First-principles data

Mg14ZnFeO16 in Pmmm by r2SCAN+U => shear modulus 122 GPa, Young's modulus 296 GPa
hexagonal Ti₂NbB₆ in P6/mmm, no. 191 by DFT-r2SCAN => shear modulus 252 GPa, Young's modulus 577 GPa
trigonal Sc₆Zr₂S₉ in P3̄1m, no. 162 by r2SCAN+rVV10 => shear modulus 62 GPa, Young's modulus 156 GPa
monoclinic PbCd₃O₂(OH)₄F₂ in P2/m, no. 10 by r2SCAN+rVV10 => shear modulus 35 GPa, Young's modulus 94 GPa